DFT results

Formula, Space group, Method, Remark, Magnetic moment per atom [μB/atom]
Zn₄Se₃S, R3m, DFT-HSE06, -, 0.00
In3AsSe2S, Cm, r2SCAN+rVV10, -, 0.00
Nb3WSe8, Pm, optB86b-vdW, -, 0.00
wurtzite AlN, P63mc, HSE06+D3, -, 0.00
Pm₂S₃, R3̄c, DFT-r2SCAN, 4f moments left out, 0.00
NiAs-type BeTe, P63/mmc, r2SCAN+rVV10, -, 0.00
SrLa2WO7, P21/c, DFT-HSE06, -, 0.00
Y₈As₃S₄, C2/m, DFT-r2SCAN, -, 0.00
SmIO₅, C2/c, DFT-HSE06, 4f moments left out, 0.00
CaRuSi, P4/nmm, DFT-r2SCAN, -, 0.00
Co₃Si, P6₃/mmc, DFT-r2SCAN, -, 0.99
RbTlTiO₃, Pnma, r2SCAN+rVV10, -, 0.00